{"formula": "RbTl3In4Se4", "sg": "Cm", "xc": "hybrid DFT (HSE06)", "V/N [Å3/atom]": 32.3}